{"formula": "uncovered (0001) face of cobalt", "case": "surface Co atom (bonded to 9 Co, and to Cl of the adsorbate; 0.1 Å above the adsorbate-free surface's top heavy atom; one of 9 alike) beside reacted PCl3 (split into P (on Co) and 3 × Cl (on Co)), surface concentration Γ = 1.19 nm⁻²", "xc": "PBEsol ΔSCF on r2SCAN+rVV10 geometries", "remark": "its lab check passed, but had no case like this; other products may be lower; about the mean of a spin-split line", "core-level Co 2p3/2 binding-energy shift (relative to the substrate's own line) [eV]": -0.20}